Simulation summary

- Σ5(210) grain boundary in Rh with F at interstitial site 1 and H at interstitial site 2: PET-MAD (a learned potential) segregation energy normalised per defect -0.996 eV, GB excess volume 0.947 Å
- P in a void of the film (site 1, with 2 Ti, 3 Ge and 1 Si as neighbours) at a contact of amorphous Ti0.50(Si,Ge)0.50 on Si0.5Ge0.5, sample 20: PET-MAD (a learned potential, unrelaxed) E_seg (bulk → site) 2.06 eV
- O-covered Al(111) under a strain of +0.8%: the mean of r2SCAN and BEEF-vdW oxygen adsorption energy (θ = 1/4 ML) -4.47 eV, differential O adsorption energy from 1/4 to 1/2 ML -4.88 eV, differential adsorption energy of oxygen on going from 1/2 to 1 monolayer -5.14 eV, work function shift at 1/4 ML coverage -0.05 eV, surface-normal vibrational wavenumber of O at 1/4 ML 383 1/cm, ΔE for exchanging the top two layers in the presence of oxygen 0.00 eV/atom
- a-Ti₀.₅₀(Si,Ge)0.50/Si₀.₅Ge₀.₅ contact sample #19 with Si-site S (plane 1, site #2, neighbors 1 × Ti, 1 × Ge, 3 × Si): PET-MAD (a learned potential, unrelaxed) E_seg (bulk → site) -0.636 eV
- a Σ5(310) grain boundary in Cu with S in hole 1 and its roomy atom taken out: LDA (SIESTA, unrelaxed, minimal basis) RA product 1.130 fΩ m²
- boron atom migrating via Si⁰–Sn–O, where tin replaces Si³⁺, in model A of the Si(110)–SiO₂ interface (entry no. 1, Si–Si distance 2.33 Å, Si–O–Si angle 125°): PET-MAD (a learned potential) reaction energy of the hop -1.59 eV, migration energy barrier 0.591 eV
- W Σ3(112) grain boundary with P substituted at the loose site: r2SCAN (CP2K, on a learned potential's structure) RA product 1.621 fΩ m²
- Na hopping along Si⁰-Si²⁺-O at a Si(001)/SiO2 interface, model A (entry 11: Si-Si 2.33 Å, Si-O-Si 138°) at +3.0% strain: PET-MAD (a learned potential) reaction energy of the hop -0.535 eV, migration energy barrier 0.241 eV
- O adsorbed on monolayer Re on Os(0001): the mean of r2SCAN and BEEF-vdW oxygen adsorption energy (θ = 1/4 ML) -3.45 eV, differential O adsorption energy from 1/4 to 1/2 ML -3.32 eV, differential adsorption energy of oxygen on going from 1/2 to 1 monolayer -3.02 eV, work function shift at 1/4 ML coverage -0.02 eV, surface-normal vibrational wavenumber of O at 1/4 ML 537 1/cm, ΔE for exchanging the top two layers in the presence of oxygen 0.27 eV/atom
- a Σ5 twist (100) grain boundary in Mo, second form, with its tight atom taken out, in a 2-fold cell: PET-MAD (a learned potential) segregation energy normalised per defect -1.57 eV, interfacial energy of the grain boundary 2.48 J/m^2, GB excess volume 0.232 Å
- P-doped Ir Σ3(112) grain boundary (interstitial site 2): PET-MAD (a learned potential) segregation energy normalised per defect -0.864 eV, interfacial energy of the grain boundary 0.0808 J/m^2, GB excess volume 0.765 Å
- Σ11(113) molybdenum grain boundary containing an interstitial boron impurity at site 1: r2SCAN (VASP, on a learned potential's structure, mesh ang: 32) segregation energy normalised per defect -3.52 eV, interfacial energy of the grain boundary 0.308 J/m^2
- N hopping along Si¹⁺-B(for O)-Al(for Si³⁺) at a Si(001)/SiO2 interface, model B (across 31: Si-O-Si 167°) at +8.5% strain: PET-MAD (a learned potential) reaction energy of the hop -0.391 eV, migration energy barrier 1.50 eV
- Σ11(332) molybdenum grain boundary containing an interstitial hydrogen impurity at site 1: PET-MAD (a learned potential) segregation energy normalised per defect -0.609 eV, interfacial energy of the grain boundary 1.37 J/m^2, GB excess volume 0.202 Å
- Si-site Ga at the junction of amorphous Ni₀.₅₀(Si,Ge)0.50 with Si₀.₅Ge₀.₅ (sample no. 1, layer 2, site no. 2, local environment: 2 Ge, 2 Si): HSE06 + spin-orbit coupling E_seg (bulk → site) -0.575 eV, ΦBn shift 0.310 eV
- atomic oxygen on the Ni monolayer supported on Rh/Cu(111) at a strain of +1.4%: HSE06 (our DFT code) oxygen adsorption energy (θ = 1/4 ML) -2.28 eV, differential O adsorption energy from 1/4 to 1/2 ML -0.755 eV, differential adsorption energy of oxygen on going from 1/2 to 1 monolayer -0.0311 eV, work function shift at 1/4 ML coverage 1.02 eV